{"compound": "Ca3 Fe1 N3(001)", "space_group": "Cmcm, no. 63", "system": "12.4 Å thick film", "method": "PBEsol", "DOS within ~0.2 eV of EF [states/eV per atom]": 0.399, "DOS spin polarization near EF [%]": 8.92, "maximum site-projected spin moment [μB]": 1.590}
{"compound": "Al1 In3 Pt4 Ta4", "space_group": "P-43m, no. 215", "method": "r²SCAN+SOC", "formation energy [eV per atom]": -0.58}
{"compound": "Al4 Ga3 In1 Se8", "space_group": "P3m1, no. 156", "system": "neutral Ga vacancy defect (Vac_Ga) (site 3 of 3), 48-atom simulation cell, with respect to the elemental phases", "method": "HSE06+D3(BJ)", "remark": "doubtful: it includes the strain energy of another functional's geometry", "E_f [eV]": 2.41}
{"compound": "Al6 Co6 Nb2 Ta1 W1", "space_group": "I4mm, no. 107", "method": "r²SCAN", "DOS within ~0.4 eV of EF [states/eV per atom]": 0.649, "DOS spin polarization near EF [%]": -4.75, "maximum site-projected spin moment [μB]": 1.221}
{"compound": "Al1 Pd6 Y1", "space_group": "P4/mmm, no. 123", "system": "neutral H interstitial (Hᵢ), 32-atom host supercell", "method": "r²SCAN", "DOS within ~0.4 eV of EF [states/eV per atom]": 0.549}
{"compound": "Ge1 Ni2 Zn2(10-10)", "space_group": "P-3m1, no. 164", "system": "3.4 Å thick film", "method": "LDA", "remark": "doubtful: it includes the strain energy of another functional's geometry", "γ_surf [J m⁻²]": 2.02}
{"compound": "Ni2Si", "space_group": "P4/nmm", "system": "(100) surface, 8.5 Å film", "measured": "Ni2Si (Pnma): work function 4.9 eV", "method": "HSE03", "work function φ [eV]": 4.80}
{"compound": "Co1 P1 Te1(001)", "space_group": "P2₁3, no. 198", "system": "5.8 Å thick film", "method": "WC", "remark": "doubtful: it includes the strain energy of another functional's geometry", "γ_surf [J m⁻²]": 0.95}